Computed values

r²SCAN+rVV10 predicts that SiGeP2Br2 [C2] (remark: doubtful: it includes the strain energy of another functional's geometry) has an E_mix (ref. SiPBr and GePBr, both Ima2) of -33.63 meV per atom.

PBE gives monoclinic SiGe3P4Br4 [C2, No. 5] (remark: doubtful: it includes the strain energy of another functional's geometry) an E_mix (ref. SiPBr and GePBr, both Ima2) of -12.84 meV per atom.